Computed values

Compound, System, Theory, Mean Bader charge of Hf [e], Mean Bader charge of O [e]
polar orthorhombic (Pca21) HfO2, "clamped to the polar phase's (001) plane at -3% biaxial strain, in its own lowest orientation", r2SCAN+rVV10, 2.73, -1.36